CaAgBiF6 (space group P4_2nm); r2SCAN (remark: signs depend on the cell's orientation); SHG tensor component d33 1.28 pm/V; SHG tensor component d31 -0.33 pm/V
AgCu2VSe4 (space group P-42m); r2SCAN (remark: signs depend on the cell's orientation); SHG tensor component d14 -1.77 pm/V
KCa(CO3)F (space group P-6m2); r2SCAN (remark: signs depend on the cell's orientation); SHG tensor component d22 2.33 pm/V
LiBa4CuO4(CO3)2 (space group I-42m); r2SCAN (remark: signs depend on the cell's orientation); SHG tensor component d14 2.75 pm/V
Bi14Mo5O36 (space group C2); r2SCAN (remark: signs depend on the cell's orientation); SHG tensor component d23 -1.46 pm/V; SHG tensor component d22 -0.98 pm/V; SHG tensor component d14 0.62 pm/V; SHG tensor component d16 0.23 pm/V
GeNb2O6 (space group R3); r2SCAN (remark: signs depend on the cell's orientation); SHG tensor component d22 -4.16 pm/V; SHG tensor component d31 2.80 pm/V; SHG tensor component d33 -2.16 pm/V; SHG tensor component d11 0.02 pm/V
ordered W0.75Mo0.25SeS (space group P3m1); r2SCAN (remark: signs depend on the cell's orientation); SHG tensor component d22 -4.85 pm/V; SHG tensor component d33 1.15 pm/V; SHG tensor component d31 0.43 pm/V
Ga2TeSeS (space group Cc); r2SCAN (remark: signs depend on the cell's orientation); SHG tensor component d33 -35.6 pm/V; SHG tensor component d32 16.2 pm/V; SHG tensor component d31 13.8 pm/V; SHG tensor component d11 -11.1 pm/V; SHG tensor component d12 -4.90 pm/V; SHG tensor component d13 -3.87 pm/V
NbPtGa (space group F-43m); r2SCAN (remark: signs depend on the cell's orientation); SHG tensor component d14 317 pm/V
ZnBeTe2 (space group P-4m2); r2SCAN (remark: signs depend on the cell's orientation); SHG tensor component d31 -23.1 pm/V
YSnF7 (space group P2_1); r2SCAN (remark: signs depend on the cell's orientation); SHG tensor component d22 0.11 pm/V; SHG tensor component d23 -0.08 pm/V; SHG tensor component d14 -0.05 pm/V; SHG tensor component d16 -0.02 pm/V
Cd5(BO3)3F (space group Cm); r2SCAN (remark: signs depend on the cell's orientation); SHG tensor component d12 2.20 pm/V; SHG tensor component d11 -1.78 pm/V; SHG tensor component d32 1.65 pm/V; SHG tensor component d31 -1.26 pm/V; SHG tensor component d13 -0.88 pm/V; SHG tensor component d33 0.07 pm/V
KAg2AsO4 (space group I-42m); r2SCAN (remark: signs depend on the cell's orientation); SHG tensor component d14 -6.65 pm/V
Ba2YInS5 (space group Cmc2_1); r2SCAN (remark: signs depend on the cell's orientation); SHG tensor component d31 -9.32 pm/V; SHG tensor component d33 2.28 pm/V; SHG tensor component d32 1.25 pm/V
ZnAlAsS (space group R3m); r2SCAN (remark: signs depend on the cell's orientation); SHG tensor component d33 -18.5 pm/V; SHG tensor component d22 14.4 pm/V; SHG tensor component d31 12.9 pm/V
orthorhombic germanium(IV) sulfide; r2SCAN (remark: signs depend on the cell's orientation); SHG tensor component d31 13.6 pm/V; SHG tensor component d32 -7.74 pm/V; SHG tensor component d33 7.58 pm/V
CuAlP2Se6 (space group R3); r2SCAN (remark: signs depend on the cell's orientation); SHG tensor component d22 -35.0 pm/V; SHG tensor component d33 -5.96 pm/V; SHG tensor component d31 3.58 pm/V; SHG tensor component d11 1.00 pm/V
La2AgInS5 (space group Cmc2_1); r2SCAN (remark: signs depend on the cell's orientation); SHG tensor component d31 8.48 pm/V; SHG tensor component d32 -3.33 pm/V; SHG tensor component d33 -1.07 pm/V
ZnZrNb2O8 (space group P2); r2SCAN (remark: signs depend on the cell's orientation); SHG tensor component d22 -1.98 pm/V; SHG tensor component d16 1.54 pm/V; SHG tensor component d23 0.26 pm/V; SHG tensor component d14 -0.17 pm/V
alpha-cristobalite gallium orthophosphate; r2SCAN (remark: signs depend on the cell's orientation); SHG tensor component d14 -0.68 pm/V
SrBi2O4 (space group I41); r2SCAN (remark: signs depend on the cell's orientation); SHG tensor component d33 4.06 pm/V; SHG tensor component d31 -1.01 pm/V
bismuth zinc oxyborate (space group Pba2); r2SCAN (remark: signs depend on the cell's orientation); SHG tensor component d32 -1.52 pm/V; SHG tensor component d33 0.16 pm/V; SHG tensor component d31 -0.16 pm/V
CaGeTe2 (space group Pm); r2SCAN (remark: signs depend on the cell's orientation); SHG tensor component d12 537 pm/V; SHG tensor component d33 -251 pm/V; SHG tensor component d11 205 pm/V; SHG tensor component d32 14.5 pm/V; SHG tensor component d31 13.4 pm/V; SHG tensor component d13 -7.67 pm/V
Ca2BiO2(AsO4) (space group Cmc21); r2SCAN (remark: signs depend on the cell's orientation); SHG tensor component d33 0.84 pm/V; SHG tensor component d31 -0.72 pm/V; SHG tensor component d32 -0.34 pm/V
AgAlP2S6 (space group C2); r2SCAN (remark: signs depend on the cell's orientation); SHG tensor component d16 -18.8 pm/V; SHG tensor component d22 17.1 pm/V; SHG tensor component d23 -1.02 pm/V; SHG tensor component d14 -0.13 pm/V
Y6ZnGe2S14 (space group P3); r2SCAN (remark: signs depend on the cell's orientation); SHG tensor component d33 -2.02 pm/V; SHG tensor component d22 -1.45 pm/V; SHG tensor component d11 0.34 pm/V; SHG tensor component d31 -0.28 pm/V
Cs3(BH4)(B12H12) (space group P23); r2SCAN (remark: signs depend on the cell's orientation); SHG tensor component d14 0.02 pm/V
CrO3 (space group Ama2); r2SCAN (remark: signs depend on the cell's orientation); SHG tensor component d31 9.29 pm/V; SHG tensor component d32 0.68 pm/V; SHG tensor component d33 -0.32 pm/V
TiAuGa (space group F-43m); r2SCAN (remark: signs depend on the cell's orientation); SHG tensor component d14 -11.7 pm/V
CuH10C10P2O2I (space group C2); r2SCAN (remark: signs depend on the cell's orientation); SHG tensor component d16 -4.22 pm/V; SHG tensor component d23 -2.37 pm/V; SHG tensor component d14 1.51 pm/V; SHG tensor component d22 -0.77 pm/V
AgAsO2 (space group C2); r2SCAN (remark: signs depend on the cell's orientation); SHG tensor component d16 2.21 pm/V; SHG tensor component d23 1.60 pm/V; SHG tensor component d22 1.17 pm/V; SHG tensor component d14 1.06 pm/V
Cd3Se2S (space group Cc); r2SCAN (remark: signs depend on the cell's orientation); SHG tensor component d33 -30.0 pm/V; SHG tensor component d12 -21.1 pm/V; SHG tensor component d11 21.0 pm/V; SHG tensor component d32 15.1 pm/V; SHG tensor component d31 15.0 pm/V; SHG tensor component d13 -0.06 pm/V